DFT results

Si(001)–SiO₂ interface, O atom (bonded to 1 Si at 1.55 Å; 2.9 Å from the defect's centre; 3.7 Å into the amorphous SiO2 from the interface) at a Si dangling bond (backed by three O) with added O (charge -1; 3.0 Å into the amorphous SiO2 from the interface) in a stack by HSE (remark: one small model of the interface; a bond of the stack has broken) => ground-state IAO charge of O -0.99 e
lanthanum-doped HfO₂/SiO₂ on (001) silicon, O atom (bonded to 4 Hf at 2.16 to 2.44 Å; 5.3 Å into the amorphous HfO2 from the SiO2/HfO2 interface nearest the channel's lower face) in a stack by HSE (remark: one small model of the interface) => ground-state IAO charge of O -0.85 e